First-principles data

Formula; System; Method; Remark; Isotropic hyperfine parameter a for ²⁷Al [MHz]; b(²⁷Al) = (A∥ − A_iso)/2 [MHz]
AlN; Ta_{Al} defect, charge -1, spin 3/2, about Cs symmetry, nucleus: Al with 4 N at 1.82 to 1.90 Å, 3.21 Å from the atom with the most spin, mean of 2 alike; r2SCAN on HSE06 geometries; "sensitive to the k-mesh; the isotropic part lacks core polarization"; 21.5; 1.00
sapphire (Al2O3); Ca_{Al} defect, charge +1, spin 1, about C1 symmetry, nucleus: Al with 6 O at 1.80 to 2.12 Å, 2.12 Å from the atom with the most spin; DFT-HSE06; the isotropic part lacks core polarization; -12.6; 0.30